Task: estimate the PBEsol result for Fe substituting for Cu (12-fold site) in cuprostibite (Cu$_{2}$Sb) (on 1 of 16 sublattice sites) (remark: doubtful).
Answer: total spin magnetic moment of the cell 1.907 μB

Task: estimate the PBEsol result for B substituting for C in minrecordite CaZnC$_{2}$O$_{6}$ (on 1 of 8 sublattice sites).
Answer: total spin magnetic moment of the cell 1 μB and maximum atom-resolved spin moment 0.126 μB

Q: What does PBEsol+U give for Mn substituting for Zn (site 1 of 2) in Mg$_{2}$CdZn$_{2}$O$_{5}$ (space group R3m, #160) (doped with 25% manganese)?
A: The total spin magnetic moment of the cell is 4.938 μB and the maximum atom-resolved spin moment is 4.623 μB.

Task: estimate the AM05 result for a neutral Al vacancy in YInAlN3 (space group P3m1) (24-atom cell) (remark: doubtful: the moment doesn't fit the electron count, so bands are partly filled on this k-mesh).
Answer: total spin magnetic moment of the cell 1.571 μB and maximum atom-resolved spin moment 0.418 μB

Q: What does PBE give for a neutral Br interstitial in Bi4O4Cl3Br (space group Amm2) (24-atom cell) (remark: doubtful)?
A: The total spin magnetic moment of the cell is 0.333 μB and the maximum atom-resolved spin moment is 0.064 μB.

Q: What does PBE give for a neutral N vacancy (site 1 of 4) in α-Si3N4 (space group P31c) (28-atom cell)?
A: The total spin magnetic moment of the cell is 1 μB and the maximum atom-resolved spin moment is 0.093 μB.

Q: What does PBE give for Cu substituting for Mg in CdMg$_{2}$O$_{3}$ (space group I$\bar{4}$m2, #119) (doped with 10% copper)?
A: The total spin magnetic moment of the cell is 0.999 μB and the maximum atom-resolved spin moment is 0.581 μB.

Task: estimate the PBE result for Ag substituting for Cd in MgCdSSe (space group P3m1, #156) (on 1 of 9 sublattice sites) (remark: doubtful: the moment doesn't fit the electron count, so bands are partly filled on this k-mesh).
Answer: total spin magnetic moment of the cell 0.853 μB and maximum atom-resolved spin moment 0.145 μB

Task: estimate the PBEsol result for N substituting for O (next to 1 Hf and 1 Zr) in Ba$_{2}$HfZrO$_{6}$ (space group P4/mmm, #123) (doped with 16.7% nitrogen).
Answer: total spin magnetic moment of the cell 1 μB

Q: What does RPBE give for a neutral missing As atom in Mg$_{6}$As$_{2}$BiSb (space group Fmm2, #42) (30-atom simulation cell) (remark: doubtful: the moment doesn't fit the electron count, so bands are partly filled on this k-mesh)?
A: The total spin magnetic moment of the cell is 0.778 μB and the maximum atom-resolved spin moment is 0.018 μB.

Task: estimate the r²SCAN+D3(BJ) result for a neutral missing Ga atom (next to 1 Ga and 3 Se) in In$_{2}$Ga$_{2}$SSe$_{3}$ (space group P3m1, #156) (32-atom simulation cell).
Answer: total spin magnetic moment of the cell 0.936 μB and maximum atom-resolved spin moment 0.088 μB

Q: What does PBEsol give for C substituting for N (6-fold site) in LaTaN$_{2}$O (space group Fmmm, #69) (doped with 6.25% carbon) (remark: doubtful: the moment doesn't fit the electron count, so bands are partly filled on this k-mesh)?
A: The total spin magnetic moment of the cell is 0.778 μB and the maximum atom-resolved spin moment is 0.169 μB.

Task: estimate the LDA result for a neutral missing Al atom in ScInAlN$_{3}$ (space group P3m1, #156) (24-atom simulation cell) (remark: doubtful: the moment doesn't fit the electron count, so bands are partly filled on this k-mesh).
Answer: total spin magnetic moment of the cell 1.228 μB and maximum atom-resolved spin moment 0.268 μB

Q: What does LDA give for a neutral missing Se atom (site 1 of 4) in MoSeTe (space group P3m1, #156) (36-atom simulation cell)?
A: The total spin magnetic moment of the cell is 0.002 μB and the maximum atom-resolved spin moment is 0.001 μB.

Task: estimate the PBEsol result for N substituting for O (site 2 of 8) in HfTi3O8 (space group Cm) (6.25% N).
Answer: total spin magnetic moment of the cell 1 μB and maximum atom-resolved spin moment 0.496 μB

Q: What does PBEsol give for N substituting for O in Ba$_{2}$LaTaO$_{6}$ (space group R$\bar{3}$, #148) (doped with 16.7% nitrogen)?
A: The total spin magnetic moment of the cell is 1 μB and the maximum atom-resolved spin moment is 0.510 μB.